Experimentally, Pd (Fm-3m) has a bulk modulus of 195 GPa (corrected for zero-point effects).
Q: What does PBE give for hcp Pd?
A: The bulk modulus is 167 GPa.

Task: estimate the r²SCAN+rVV10 result for WMo3Se2Te6 (P3m1) (+2.4% biaxial strain in the (0001) plane, other dimensions held).
Answer: mean distance to the nearest neighbour 2.681 Å, shortest distance from Te to its first shell of neighbours 2.726 Å and longest distance from Te to its first shell of neighbours 2.734 Å

Q: What does PBE give for La2TiAlSe6 (P4/mmm)?
A: The volume is 24 Å³/atom.

Experiment gives C (Fd-3m) a Poisson's ratio of 0.07 (diamond, 298 K), a Vickers hardness of 100 GPa (diamond, microhardness), a longitudinal speed of sound of 18.5 km/s (diamond, natural diamond), a transverse speed of sound of 12300 m/s (diamond) and a Debye temperature of 2230 K (diamond, limit as T approaches 0 K).
Q: What does rSCAN give for C (Fd-3m)?
A: The Poisson's ratio (Hill average) is 0.068, the Vickers hardness (empirical estimate) is 83.69 GPa, the longitudinal speed of sound in a polycrystal is 18.35 km/s, the transverse speed of sound in a polycrystal is 12.50 km/s and the elastic Debye temperature is 2281 K.

Task: estimate the MACE-MPA-0 (machine-learned potential) result for Ge3SiO8 (Pmm2).
Answer: volume 9 Å³/atom

Q: What does revPBE give for GeSi7 (P-4m2) (under biaxial strain of -1% in the (001) plane)?
A: The energy relative to the unstrained cell is 2.163 meV/atom and the mean in-plane stress, positive in tension is -1.653 GPa.

Q: What does PBE give for Tl2MnCoCl6 (P-3m1)?
A: The magnetic moment is 0.8 μB/atom.

Q: What does BLYP give for TaNbW2Al12 (Pmmm) (remark: doubtful: it includes the strain energy of another functional's geometry)?
A: The formation energy is -0.2 eV/atom.